Within the bands' velocities (r²SCAN, with PBEsol's spin-orbit correction), MnP-type WP is found to have an unscreened plasma frequency (r2SCAN, spin-orbit corrected where applicable) of 3.55 eV. MgPt (P4/mmm, no. 123) (spin-orbit: if heavy) was studied in the bands' velocities (r²SCAN, with PBEsol's spin-orbit correction), where its unscreened plasma frequency (r2SCAN, spin-orbit corrected where applicable) equals 6.89 eV. Rb₂Au₅In₈ (P3̄m1, no. 164) (spin-orbit: if heavy) was studied in the bands' velocities (r²SCAN, with PBEsol's spin-orbit correction), where its unscreened plasma frequency (r2SCAN, spin-orbit corrected where applicable) equals 3.63 eV. Within the bands' velocities (r²SCAN, with PBEsol's spin-orbit correction), Hf₂B₂N (R3̄m, no. 166) is found to have an unscreened plasma frequency (r2SCAN, spin-orbit corrected where applicable) of 4.54 eV. Within the bands' velocities (r²SCAN, with PBEsol's spin-orbit correction), Ta₃WN₄ (P6̄m2, no. 187) (spin-orbit: if heavy) is found to have an unscreened plasma frequency (r2SCAN, spin-orbit corrected where applicable) of 4.20 eV. Within the bands' velocities (r²SCAN, with PBEsol's spin-orbit correction), Zr₂WN₂ (I4/mmm, no. 139) (spin-orbit: if heavy) is found to have an unscreened plasma frequency (r2SCAN, spin-orbit corrected where applicable) of 5.01 eV. Within the bands' velocities (r²SCAN, with PBEsol's spin-orbit correction), Li₂PtGe (F4̄3m, no. 216) (spin-orbit: if heavy) is found to have an unscreened plasma frequency (r2SCAN, spin-orbit corrected where applicable) of 7.26 eV. Within the bands' velocities (r²SCAN, with PBEsol's spin-orbit correction), LuMg₂N₂ (P3̄m1, no. 164) (spin-orbit: if heavy) is found to have an unscreened plasma frequency (r2SCAN, spin-orbit corrected where applicable) of 2.91 eV. Pt₃Zn₂Te (I4/mmm, no. 139) (spin-orbit: if heavy) was studied in the bands' velocities (r²SCAN, with PBEsol's spin-orbit correction), where its unscreened plasma frequency (r2SCAN, spin-orbit corrected where applicable) equals 3.05 eV. Within the bands' velocities (r²SCAN, with PBEsol's spin-orbit correction), 1T-PtTe₂ (spin-orbit: if heavy) is found to have an unscreened plasma frequency (r2SCAN, spin-orbit corrected where applicable) of 3.39 eV. Within the bands' velocities (r²SCAN, with PBEsol's spin-orbit correction), VWC (P21212) (spin-orbit: if heavy) is found to have an unscreened plasma frequency (r2SCAN, spin-orbit corrected where applicable) of 3.61 eV. Within the bands' velocities (r²SCAN, with PBEsol's spin-orbit correction), In3Te (R-3m) (spin-orbit: if heavy) is found to have an unscreened plasma frequency (r2SCAN, spin-orbit corrected where applicable) of 5.95 eV. C49 HfSi2 (Cmcm) (spin-orbit: if heavy) was studied in the bands' velocities (r²SCAN, with PBEsol's spin-orbit correction), where its unscreened plasma frequency (r2SCAN, spin-orbit corrected where applicable) equals 3.85 eV. Within the bands' velocities (r²SCAN, with PBEsol's spin-orbit correction), AsTeSe₄ (C2/m, no. 12) is found to have an unscreened plasma frequency (r2SCAN, spin-orbit corrected where applicable) of 2.96 eV. Within the bands' velocities (r²SCAN, with PBEsol's spin-orbit correction), Hf₄N₅ (I4/m, no. 87) (spin-orbit: if heavy) is found to have an unscreened plasma frequency (r2SCAN, spin-orbit corrected where applicable) of 3.71 eV. Within the bands' velocities (r²SCAN, with PBEsol's spin-orbit correction), BaTaO₃ (Pm3̄m, no. 221) (spin-orbit: if heavy) is found to have an unscreened plasma frequency (r2SCAN, spin-orbit corrected where applicable) of 4.75 eV. TiTaC₂ (R3̄m, no. 166) (spin-orbit: if heavy) was studied in the bands' velocities (r²SCAN, with PBEsol's spin-orbit correction), where its unscreened plasma frequency (r2SCAN, spin-orbit corrected where applicable) equals 6.33 eV. LiNi2Sn (Fm-3m) (spin-orbit: if heavy) was studied in the bands' velocities (r²SCAN, with PBEsol's spin-orbit correction), where its unscreened plasma frequency (r2SCAN, spin-orbit corrected where applicable) equals 6.42 eV. Within the bands' velocities (r²SCAN, with PBEsol's spin-orbit correction), ScZrSb2 (P4/mmm) (spin-orbit: if heavy) is found to have an unscreened plasma frequency (r2SCAN, spin-orbit corrected where applicable) of 4.17 eV. CaIrAl (Pnma) (spin-orbit: if heavy) was studied in the bands' velocities (r²SCAN, with PBEsol's spin-orbit correction), where its unscreened plasma frequency (r2SCAN, spin-orbit corrected where applicable) equals 3.73 eV. Hf₂CN (P4/mmm, no. 123) (spin-orbit: if heavy) was studied in the bands' velocities (r²SCAN, with PBEsol's spin-orbit correction), where its unscreened plasma frequency (r2SCAN, spin-orbit corrected where applicable) equals 6.57 eV. Within the bands' velocities (r²SCAN, with PBEsol's spin-orbit correction), BaAu₂ (P6/mmm, no. 191) (spin-orbit: if heavy) is found to have an unscreened plasma frequency (r2SCAN, spin-orbit corrected where applicable) of 4.12 eV. Within the bands' velocities (r²SCAN, with PBEsol's spin-orbit correction), CsTi4Ge4Te4 (Cmmm) (spin-orbit: if heavy) is found to have an unscreened plasma frequency (r2SCAN, spin-orbit corrected where applicable) of 2.60 eV. TiTaTc₂ (Fm3̄m, no. 225) (spin-orbit: if heavy) was studied in the bands' velocities (r²SCAN, with PBEsol's spin-orbit correction), where its unscreened plasma frequency (r2SCAN, spin-orbit corrected where applicable) equals 6.25 eV.